Computed values

Crystal	Symmetry	Method	Result
Mo2 N3 Ta1	R32	DFT-PBEsol	elastic constant C33 781.0 GPa; elastic constant C44 164.4 GPa; Drude plasma energy (mean over directions) 5.998 eV; Drude plasma energy (in the basal plane) 5.680 eV; Drude plasma energy (along c) 6.589 eV; resistivity times mean free path, ρλ (mean over directions) 7.332 10⁻¹⁶ Ω m²
W2P3	P-6m2	DFT-PBEsol	elastic constant C33 458.5 GPa; elastic constant C44 96.16 GPa; Drude plasma energy (mean over directions) 3.228 eV; Drude plasma energy (in the basal plane) 3.595 eV; Drude plasma energy (along c) 2.324 eV; resistivity times mean free path, ρλ (mean over directions) 23.82 10⁻¹⁶ Ω m²
Al1 B2 In1 N4	I-42m	DFT-PBEsol	elastic constant C33 454.1 GPa; elastic constant C44 156.9 GPa; Poisson's ratio (Hill average) 0.254; Vickers hardness (empirical estimate) 21.33 GPa; longitudinal speed of sound in a polycrystal 9.185 km/s; transverse speed of sound in a polycrystal 5.272 km/s
HfTiOS	P-3m1	DFT-PBEsol	elastic constant C33 285.7 GPa; elastic constant C44 106.6 GPa; Poisson's ratio (Hill average) 0.306; longitudinal speed of sound in a polycrystal 5.723 km/s; transverse speed of sound in a polycrystal 3.028 km/s; elastic Debye temperature 429.5 K
Pt2 S4 Se2 Sn1	P3m1	HSE06+D3(BJ)	elastic constant C33 39.51 GPa; elastic constant C44 25.93 GPa; Poisson's ratio (Hill average) 0.231
Be1 Ge1 Hg1 S4	I-4	HISS	elastic constant C33 77.19 GPa; elastic constant C44 40.48 GPa; Poisson's ratio (Hill average) 0.265; longitudinal speed of sound in a polycrystal 4.502 km/s; transverse speed of sound in a polycrystal 2.546 km/s; elastic Debye temperature 307.0 K
Ir1 Nb3 Pt2	P4/mmm	DFT-PBEsol	elastic constant C33 468.5 GPa; elastic constant C44 159.1 GPa; Drude plasma energy (mean over directions) 6.368 eV; Drude plasma energy (in the basal plane) 6.962 eV; Drude plasma energy (along c) 4.972 eV; resistivity times mean free path, ρλ (mean over directions) 8.006 10⁻¹⁶ Ω m²
Cu1 La2 Ni1 Sb2	P-6m2	DFT-PBEsol	elastic constant C33 102.2 GPa; elastic constant C44 46.42 GPa; Drude plasma energy (mean over directions) 2.431 eV; Drude plasma energy (in the basal plane) 2.784 eV; Drude plasma energy (along c) 1.493 eV; resistivity times mean free path, ρλ (mean over directions) 19.50 10⁻¹⁶ Ω m²
CaLa2HfO6	R3	DFT-r2SCAN	elastic constant C33 127.0 GPa; elastic constant C44 59.07 GPa; Poisson's ratio (Hill average) 0.280; longitudinal speed of sound in a polycrystal 5.411 km/s; transverse speed of sound in a polycrystal 2.992 km/s; elastic Debye temperature 403.9 K
As1 Bi1 O1 Sr4	I4mm	DFT-PBEsol	elastic constant C33 73.39 GPa; elastic constant C44 25.21 GPa; Poisson's ratio (Hill average) 0.230; longitudinal speed of sound in a polycrystal 3.899 km/s; transverse speed of sound in a polycrystal 2.310 km/s; elastic Debye temperature 247.8 K
Ag1 Al1 Y1	P-6m2	DFT-PBEsol	elastic constant C33 100.5 GPa; elastic constant C44 43.19 GPa; Drude plasma energy (mean over directions) 3.755 eV; Drude plasma energy (in the basal plane) 3.701 eV; Drude plasma energy (along c) 3.861 eV; resistivity times mean free path, ρλ (mean over directions) 18.93 10⁻¹⁶ Ω m²
C4 Mo1 Nb1 Ti2	P4mm	DFT-PBEsol	elastic constant C33 661.1 GPa; elastic constant C44 172.2 GPa; Poisson's ratio (Hill average) 0.224; longitudinal speed of sound in a polycrystal 9.243 km/s; transverse speed of sound in a polycrystal 5.512 km/s; elastic Debye temperature 836.3 K